First-principles data

We ran PBEsol on cotunnite-type Br₂Pb and found that its G_Hill is 7.39 GPa, its Hill Young's modulus E_H is 20.00 GPa, its Poisson's ratio ν_H in the Hill approximation is 0.353, its longitudinal wave velocity of the polycrystalline aggregate is 2.186 km/s and its v_t (polycrystal) is 1.041 km/s.
We ran HSE06 on AsNb₄P₃ [C2] (-0.75% biaxial strain in the (001) plane) and found that its computed band gap is 0.00 eV.
We ran r²SCAN on MoV₂W [Fm3̄m] (at 3 GPa) and found that its cell volume per atom is 14.2 Å³/atom.
We ran r²SCAN+SOC on MgPd₂SrZn₂ [P3̄m1] and found that its cell volume per atom is 20.1 Å³/atom.
When V5Ru3 [Cmmm] is calculated with PET-OMat-S (machine-learned potential), the G_Hill is 103.1 GPa, the Hill Young's modulus E_H is 268.9 GPa, the Poisson's ratio ν_H in the Hill approximation is 0.304, the longitudinal wave velocity of the polycrystalline aggregate is 6.525 km/s, the v_t (polycrystal) is 3.461 km/s and the Debye temperature from elastic wave velocities is 484.2 K.
When AlBN₂ [P4̄m2] is calculated with PET-OMat-S (machine-learned potential), the average κ_L at 300 K is 82.75 W/m-K, the κ_ph(300 K) perpendicular to the c axis is 90.32 W/m-K, the c-axis κ_lat at 300 K is 67.60 W/m-K and the average lattice thermal conductivity of the isotopically pure crystal at 300 K is 84.60 W/m-K.
When Mg₃Se₅TeZn₃ [P3m1] is calculated with PBEsol, the cell volume per atom is 25.2 Å³/atom.
We ran PBEsol+U on F₆GaInMn [P312] and found that its net spin moment is 0.56 μB per atom.
When Sr2H4Se3S [Cm] is calculated with PET-MAD-S 1.6+D3(BJ) (machine-learned potential), the cell volume per atom is 23.6 Å³/atom.
We ran PET-MAD-S 1.6 (machine-learned potential) on AsMg₂P₃Sn₂ [C2] and found that its formation enthalpy is -0.41 eV per atom.
When MgMoN2 [P63/mmc] (at 12 GPa) is calculated with PBEsol, the bulk modulus B_0 is 315 GPa.
When CaCuMg [I4mm] is calculated with HSE12s, the Fermi velocity averaged over the Fermi surface is 5.788 10⁵ m/s.
We ran HISS on Co₂Ni₂Ru [R3̄m] (-0.8% biaxial strain in the (0001) plane) (remark: doubtful) and found that its ΔE vs. the undeformed cell is 1.521 meV atom⁻¹ and its ⟨σ_∥⟩ (tension positive) is -2.215 GPa.
When Ni₂Pt₇ [P3̄1m] is calculated with HSE06, the cell volume per atom is 14.6 Å³/atom.
We ran PET-OMAD-S (machine-learned potential) on chalcopyrite N₂NaP and found that its G_Hill is 87.14 GPa, its Hill Young's modulus E_H is 215.5 GPa, its elastic constant C11 is 300.5 GPa, its elastic constant C12 is 37.25 GPa, its elastic constant C13 is 102.8 GPa and its elastic constant C33 is 161.6 GPa.
When Se₂Zr₃ [I4/mmm] is calculated with r²SCAN+rVV10, the DOS within ~0.4 eV of E_F is 0.455 states/eV per atom.
We ran HSE06 on CuPd₂Sn₄ [R3̄m] (at 4 GPa) (remark: without LO-TO splitting) and found that its ω_max(Γ) is 231 cm^-1.
We ran HSE06 on O₃RuSr [I4/mcm] (-1% biaxial strain in the (110) plane) and found that its net spin moment is 0.40 μB per atom. Experiment gives unstrained O3RuSr (orthorhombic perovskite, Pnma) a saturation moment per atom of 0.28 μB.
When Ag2ZnBr4 [I-4] is calculated with r²SCAN+SOC, the formation enthalpy is -0.79 eV per atom.
When Mo₂SSeTe₂ [R3m] is calculated with revPBE0, the computed lowest direct bandgap is 2.115 eV.
When HfNbSe₂Te₂ [P3̄m1] is calculated with optB88-vdW (remark: without LO-TO splitting), the ω_max(Γ) is 245 cm^-1.
We ran GW (G₀W₀@r²SCAN) on Al₂BGa₃P₆ [P3m1] (on the lattice of Ga3Al2BAs6) and found that its computed band gap is 1.31 eV.
We ran revTPSS on In3AsS2 [Immm] (on the lattice of Sc3AsS2) and found that its DOS within ~0.2 eV of E_F is 0.254 states/eV per atom.
We ran PET-OMat-S (machine-learned potential) on Au₃KNa₂PSb [R3m] (+1.6% biaxial strain in the (0001) plane) (remark: without LO-TO splitting) and found that its ω_max(Γ) is 320 cm^-1.